First-principles data

compound	symmetry	method	result
Rh$_3$ZrGe$_2$	P6$_3$/mmc	r²SCAN	maximum ρλ over the transport axes 50.0 ×10⁻¹⁶ Ω m²
Au$_3$Sr$_2$	Cmcm	r²SCAN	interband ε$_2$ at 0.5 eV 44; interband ε$_2$ at 0.75 eV 19; interband ε$_2$ at 1 eV 12; interband ε$_2$ at 1.25 eV 13; interband ε$_2$ at 1.5 eV 15; interband ε$_2$ at 2 eV 11
NbZr$_3$Sc	P$\bar{1}$	r²SCAN	interband ε$_2$ at 0.5 eV 99; interband ε$_2$ at 0.75 eV 68; interband ε$_2$ at 1 eV 52; interband ε$_2$ at 1.25 eV 42; interband ε$_2$ at 1.5 eV 33; interband ε$_2$ at 2 eV 23
CuRh$_3$Ni$_4$	I4/mmm	r²SCAN	nickel electric field gradient (V$_{zz}$) 2.19 ×10²¹ V/m²; asymmetry parameter of the electric field gradient at Ni 0.70; abs(C$_Q$) for Ni 8.57 MHz; highest-frequency Ni NQR line 4.62 MHz; copper electric field gradient (V$_{zz}$) 1.36 ×10²¹ V/m²; asymmetry parameter of the electric field gradient at Cu 0.00